Calculations on AgMgAuSn (space group #216) (P = 3 GPa) with PBEsol yield a lattice constant a of 6.646 Å, a density of 10.13 g/cm³, a mean distance to the nearest neighbour of 2.878 Å, a shortest distance from Sn to its first shell of neighbours of 2.878 Å, a longest distance from Sn to its first shell of neighbours of 2.878 Å and a change in volume of -3.171 %.
With PET-OMAD-S (machine-learned potential), we obtain for V5CN4 (space group R-3m) (+2% biaxial strain in the (11-20) plane) a volume of 8.7 Å³/atom.
Calculations on Fe2CoPt (space group Cmmm) with PBEsol yield a volume of 12.2 Å³/atom.
Calculations on SnSiO4 (space group Cmmm) with MACE-MPA-0 (machine-learned potential) yield a shear modulus (Hill average) of 129.7 GPa, a Young's modulus (Hill average) of 326.8 GPa, a Poisson's ratio (Hill average) of 0.260, a longitudinal speed of sound in a polycrystal of 8.365 km/s, a transverse speed of sound in a polycrystal of 4.765 km/s and an elastic Debye temperature of 726.8 K.
With PBE, we obtain for ZnSnPAs (space group #25) (uniaxially strained by -0.5% along [010]) a volume of 24.6 Å³/atom.
With AM05, we obtain for ordered Hf0.75Zr0.25O2 (space group #1) (remark: doubtful: it includes the strain energy of another functional's geometry) a formation energy of -3.46 eV/atom.
With MACE-MPA-0 (machine-learned potential), we obtain for Ag2TaNbO6 (space group #146) (+4.5% biaxial (0001) strain at constant perpendicular cell length) an energy relative to the unstrained cell of 35.97 meV/atom and a mean in-plane stress, positive in tension of 8.025 GPa.
Calculations on VTaNbC3 (space group #156) with SevenNet-l3i5 (machine-learned potential) yield an elastic constant C44 of 194.1 GPa.
Calculations on MoSn2Se6 (space group R-3) (on the lattice of MoSn2S6) with rev-vdW-DF2 yield a density of states within about 0.2 eV of the Fermi level of 0.403 states/eV per atom.
Calculations on YNbO4 (yttrium niobate) (space group #14) (uniaxially strained by +2.4% along [001]) with PET-OMAD-S (machine-learned potential) yield an energy relative to the unstrained cell of 3.099 meV/atom and a uniaxial stress, positive in tension of 3.253 GPa.
With PBE, we obtain for HfTiSiGe (space group #51) a formation energy of -0.43 eV/atom.
Calculations on MnBr2 (manganese bromide) (space group #12) (+1.6% (001) biaxial strain) with LDA+U yield a magnetic moment of 0.00 μB/atom.
Calculations on cubic sodium selenoantimonate (+2.4% biaxial (001) strain at constant perpendicular cell length) with PBEsol yield a computed smallest direct gap of 0.728 eV.
Calculations on Sc3V3Bi2 (space group #38) with PBE (remark: doubtful) yield a longest distance from Sc to its first shell of neighbours of 3.245 Å.
With PBEsol, we obtain for tetragonal PbTiO3 (space group P4mm) (+4.5% uniaxial strain along [110]) a lattice constant a of 3.963 Å, a mean distance to the nearest neighbour of 2.022 Å, a shortest distance from Ti to its first shell of neighbours of 1.789 Å and a longest distance from Ti to its first shell of neighbours of 1.998 Å. Experiment gives unstrained PbTiO3 (tetragonal, P4mm) a = 3.905, c = 4.152 Å (298 K).
With HSE06, we obtain for Mg3Bi2 (space group P-3m1) (on the lattice of Mg3Sb2) a computed band gap of 0.24 eV. In the lab, Mg3Bi2 (amorphous) shows a band gap of 0.15 eV (film).